First-principles data

Calculations on K3Cu2O5 (space group Cmmm, no. 65) with r2SCAN+U yield an E_form of -1.0 eV per atom. Calculations on HoCdMnScO6 (space group P-1, no. 2) with r2SCAN+U yield an E_form of -2.8 eV per atom. Calculations on SmAgUO5 (space group P21/c, no. 14) with r2SCAN yield an E_form of -2.9 eV per atom. Calculations on ZrNiAg2 (space group Cmcm, no. 63) with r2SCAN yield an E_form of 0.0 eV per atom. Calculations on MoGeBi (space group C2/m, no. 12) with r2SCAN+rVV10 yield an E_form of 0.0 eV per atom. With r2SCANh, we obtain for ordered Cs0.75Na0.25Ge0.5Si0.5 (space group Pnma, no. 62) an E_form of -0.2 eV per atom. With r2SCAN+rVV10, we obtain for CuInZrTe4 (space group C2/m, no. 12) an E_form of -0.6 eV per atom. With r2SCAN, we obtain for ScZrFe4 (space group F-43m, no. 216) an E_form of -0.2 eV per atom. With r2SCAN+U, we obtain for Fe11O16 (space group Cm, no. 8) an E_form of -1.6 eV per atom. With r2SCAN, we obtain for Sr4O3 (space group I-43m, no. 217) an E_form of -2.4 eV per atom. Calculations on ErY3Cu4Ge4 (space group Pm, no. 6) with r2SCAN+rVV10 yield an E_form of -0.8 eV per atom. Calculations on BeAl2Ge2As4 (space group R-3m, no. 166) with r2SCAN+rVV10 yield an E_form of -0.1 eV per atom. With r2SCANh, we obtain for BaCrRuH6 (space group Cc) an E_form of -0.4 eV per atom. With r2SCAN, we obtain for Cu2ScAlO4 (space group C2/m, no. 12) an E_form of -2.4 eV per atom. Calculations on K4FeTe3 (space group Cc, no. 9) with r2SCAN yield an E_form of -0.9 eV per atom. Calculations on TiNbVSn (space group Pmmm) with r2SCAN yield an E_form of -0.2 eV per atom.